Calculated properties

According to PBEsol, OPb<sub>4</sub>Sb<sub>2</sub> (I4/mmm) has a theoretical density of 9.367 g/cc, a ⟨d<sub>NN</sub>⟩ of 2.717 angstrom, an a-axis lattice constant of 4.867 angstrom, a unit-cell parameter c of 16.29 angstrom and a mean first-shell distance ⟨R⟩ for the Pb site of 2.528 angstrom.
According to PBEsol, Mg4CGe (P4/mmm) has a theoretical density of 2.913 g/cc, a ⟨d<sub>NN</sub>⟩ of 2.515 angstrom, an a-axis lattice constant of 4.154 angstrom, a unit-cell parameter c of 6.006 angstrom and a mean distance d<sub>avg</sub> of the 8 nearest atoms from the C site of 2.489 angstrom.
According to PBEsol, BCr (Pnma) has a theoretical density of 6.363 g/cc, a ⟨d<sub>NN</sub>⟩ of 1.949 angstrom, an a-axis lattice constant of 5.453 angstrom, a length of lattice vector b of 2.896 angstrom, a unit-cell parameter c of 4.151 angstrom and a mean distance d<sub>avg</sub> of the 7 nearest atoms from the Cr site of 2.173 angstrom. Experiment gives BCr (Cmcm) a density of 6 g/cm³.
According to PBEsol, CoNiTe<sub>2</sub> (R-3m) has a theoretical density of 8.850 g/cc, a ⟨d<sub>NN</sub>⟩ of 2.583 angstrom, an a-axis lattice constant of 3.652 angstrom, a unit-cell parameter c of 18.17 angstrom and a mean distance d<sub>avg</sub> of the 6 nearest atoms from the Co site of 2.570 angstrom.
At the PBEsol level, PdRuSi<sub>2</sub> (P2<sub>1</sub>) shows a theoretical density of 8.349 g/cc, a ⟨d<sub>NN</sub>⟩ of 2.450 angstrom, an a-axis lattice constant of 4.716 angstrom, a length of lattice vector b of 4.708 angstrom, a unit-cell parameter c of 4.726 angstrom and a conventional-cell β of 91.72 deg.
According to PBE+D3(BJ), Se<sub>2</sub>Zr (P-3m1) has a theoretical density of 5.672 g/cc, a ⟨d<sub>NN</sub>⟩ of 2.686 angstrom, an a-axis lattice constant of 3.737 angstrom, a unit-cell parameter c of 6.032 angstrom and a mean distance d<sub>avg</sub> of the 3 nearest atoms from the Se site of 2.686 angstrom. As measured, Se2Zr (P-3m1) has a density of 5.48 g/cm³ (hexagonal) and a = 3.77, c = 6.138 Å (octahedral, metal-rich sample).
At the PBE level, CaO<sub>6</sub>SrZr<sub>2</sub> (Pmm2) shows a theoretical density of 4.623 g/cc, a ⟨d<sub>NN</sub>⟩ of 2.135 angstrom, an a-axis lattice constant of 4.121 angstrom, a length of lattice vector b of 8.245 angstrom, a unit-cell parameter c of 4.294 angstrom and a mean distance d<sub>avg</sub> of the 6 nearest atoms from the Zr site of 2.106 angstrom.
According to PBEsol, rock-salt CZr has a theoretical density of 6.726 g/cc, a ⟨d<sub>NN</sub>⟩ of 2.336 angstrom, an a-axis lattice constant of 4.671 angstrom and a mean distance d<sub>avg</sub> of the 6 nearest atoms from the Zr site of 2.336 angstrom. Measurements on it find a density of 6.7 g/cm³ (ceramic, bulk density) and a = 4.695 Å (NaCl (B1) type).
At the PBEsol level, Co<sub>4</sub>TaW (F-43m) shows a theoretical density of 13.97 g/cc, a ⟨d<sub>NN</sub>⟩ of 2.459 angstrom, an a-axis lattice constant of 6.585 angstrom and a mean distance d<sub>avg</sub> of the 16 nearest atoms from the Ta site of 2.761 angstrom.
At the PBEsol level, FNa<sub>2</sub>O<sub>8</sub>P (P3) shows a theoretical density of 1.716 g/cc, a ⟨d<sub>NN</sub>⟩ of 1.595 angstrom, an a-axis lattice constant of 6.246 angstrom, a unit-cell parameter c of 6.413 angstrom and a mean distance d<sub>avg</sub> of the 4 nearest atoms from the F site of 2.449 angstrom.
According to PBE, CsNaF2 (R-3m) has a theoretical density of 4.002 g/cc, a ⟨d<sub>NN</sub>⟩ of 2.631 angstrom, an a-axis lattice constant of 3.806 angstrom, a unit-cell parameter c of 19.24 angstrom and a mean distance d<sub>avg</sub> of the 6 nearest atoms from the Na site of 2.526 angstrom.
According to r2SCAN+rVV10, MoSe<sub>8</sub>Sn<sub>2</sub>W (Imm2) has a theoretical density of 6.863 g/cc, a ⟨d<sub>NN</sub>⟩ of 2.633 angstrom, an a-axis lattice constant of 3.534 angstrom, a length of lattice vector b of 25.69 angstrom, a unit-cell parameter c of 6.125 angstrom and a mean distance d<sub>avg</sub> of the 6 nearest atoms from the Sn site of 2.685 angstrom.
At the PBEsol level, Ge<sub>2</sub>O<sub>8</sub>SnZr (Pmm2) shows a theoretical density of 6.230 g/cc, a ⟨d<sub>NN</sub>⟩ of 1.933 angstrom, an a-axis lattice constant of 3.214 angstrom, a length of lattice vector b of 3.636 angstrom, a unit-cell parameter c of 11.02 angstrom and a mean distance d<sub>avg</sub> of the 4 nearest atoms from the Ge site of 1.905 angstrom.
According to PBEsol, Al<sub>2</sub>O<sub>8</sub>SbTa (Cm) has a theoretical density of 5.672 g/cc, a ⟨d<sub>NN</sub>⟩ of 1.862 angstrom, an a-axis lattice constant of 12.14 angstrom, a length of lattice vector b of 3.813 angstrom, a unit-cell parameter c of 6.423 angstrom and a conventional-cell β of 107.4 deg.
At the PBEsol level, Ag5NiSn2 (Pm) shows a theoretical density of 10.11 g/cc, a ⟨d<sub>NN</sub>⟩ of 2.804 angstrom, an a-axis lattice constant of 5.009 angstrom, a length of lattice vector b of 4.626 angstrom, a unit-cell parameter c of 5.925 angstrom and a conventional-cell β of 90.79 deg.
At the PBEsol level, HgMg<sub>2</sub>S<sub>2</sub>Se (Imm2) shows a theoretical density of 4.425 g/cc, a ⟨d<sub>NN</sub>⟩ of 2.484 angstrom, an a-axis lattice constant of 4.135 angstrom, a length of lattice vector b of 12.32 angstrom, a unit-cell parameter c of 5.782 angstrom and a mean distance d<sub>avg</sub> of the 4 nearest atoms from the Mg site of 2.480 angstrom.